DFT results

Task: estimate the HSE result for a two-dimensional (2D) nanosheet of SnHfS2Se2 (remark: doubtful).
Answer: electron affinity χ 6.13 eV

Q: What does r²SCAN give for Ru3Cu2NiAl6 (Cmmm) (-1.2% [010] uniaxial strain)?
A: The density of states N(E) averaged over approximately E_F ± 0.4 eV is 0.269 states/eV per atom, the strain energy E_s is 1.798 meV per atom and the uniaxial stress σ (positive in tension) is -3.644 GPa.